{"formula": "4H-SiC", "sg": "#186", "case": "interstitial Ir atom, 4H polytype, charge 0, spin 1/2, about C1 symmetry, nucleus: Si with 4 C at 1.77 to 1.89 Å, 1.77 Å from the atom with the most spin", "xc": "PBEsol on HSE06 geometries", "remark": "the isotropic part lacks core polarization", "²⁹Si Fermi contact term [MHz]": -27.7, "²⁹Si anisotropic HFCC A_aniso (A∥ = A_iso + 2A_aniso) [MHz]": -2.49}